Calculations on orthorhombic YCu3Ga2 in Cmmm, no. 65 with phonons alone in r2SCAN, at 300 K yield a r2SCAN electron mean free path at 300 K of 10.2 nm.
With phonons alone in r2SCAN, at 300 K, we obtain for tetragonal MgRh4Al3 in P4/mmm, no. 123 a r2SCAN electron mean free path at 300 K of 72.9 nm.
With phonons alone in r2SCAN, at 300 K, we obtain for tetragonal Y4AsSe3 in I4/mmm, no. 139 a r2SCAN electron mean free path at 300 K of 6.0 nm.
Calculations on hexagonal HfZrAu2Ga2 in P-6m2, no. 187 with phonons alone in r2SCAN, at 300 K yield a r2SCAN electron mean free path at 300 K of 17.5 nm.
With phonons alone in r2SCAN, at 300 K, we obtain for tetragonal SrMg2Si2 in I4/mmm, no. 139 a r2SCAN electron mean free path at 300 K of 10.5 nm.
With phonons alone in r2SCAN, at 300 K, we obtain for rhombohedral strontium subnitride in R-3m, no. 166 a r2SCAN electron mean free path at 300 K of 44.6 nm.
Calculations on cubic Li2PdSi in F-43m, no. 216 with phonons alone in r2SCAN, at 300 K yield a r2SCAN electron mean free path at 300 K of 9.1 nm.
With phonons alone in r2SCAN, at 300 K, we obtain for orthorhombic LaThB2N2 in Amm2, no. 38 a r2SCAN electron mean free path at 300 K of 13.6 nm.
With phonons alone in r2SCAN, at 300 K, we obtain for monoclinic Sc5S6 in C2/m, no. 12 a r2SCAN electron mean free path at 300 K of 5.5 nm.
Calculations on LuMgIn in P-62m with phonons alone in r2SCAN, at 300 K yield a r2SCAN electron mean free path at 300 K of 26.0 nm.
Calculations on tetragonal MoGeSi in I4mm, no. 107 with phonons alone in r2SCAN, at 300 K yield a r2SCAN electron mean free path at 300 K of 35.5 nm.
With phonons alone in r2SCAN, at 300 K, we obtain for trigonal BaInSn in P3m1, no. 156 a r2SCAN electron mean free path at 300 K of 3.2 nm.